Task: estimate the r2SCAN result for Y2PtP [Amm2].
Answer: formation energy -1.5 eV per atom

Task: estimate the MS-B86bl result for Y3Au2In [P4/mmm].
Answer: density of states within about 0.2 eV of the Fermi level 0.577 states/eV per atom

Task: estimate the PET-OMAD-S (machine-learned potential) result for GeSi2 [I-4m2] (under uniaxial strain of +1.2% in the [001] direction).
Answer: energy relative to the unstrained cell 0.851 meV/atom and uniaxial stress, positive in tension 1.111 GPa

Q: What does r2SCAN give for K2NaLiSSe [Pmm2] ((100) biaxial strain, ε = -1%)?
A: The lattice constant a is 4.579 Å, the lattice constant b is 4.507 Å, the lattice constant c is 7.262 Å, the density is 2.428 g/cm³, the mean distance to the nearest neighbour is 2.881 Å and the shortest distance from K to its first shell of neighbours is 3.224 Å.

Q: What does WC give for MnF3 [R-3c] (constrained to the CoF3 lattice)?
A: The magnetic moment is 1.0 μB per atom.

Q: What does PBEsol give for YAu2Al [Fm-3m]?
A: The lowest optical phonon at the zone centre (negative if imaginary) is 66.02 cm⁻¹.

Task: estimate the PBEsol result for Au2Al [Fm-3m].
Answer: bulk modulus 123 GPa

Task: estimate the HSE06 result for CaPb4Se3S2 [Cm].
Answer: computed smallest direct gap 1.520 eV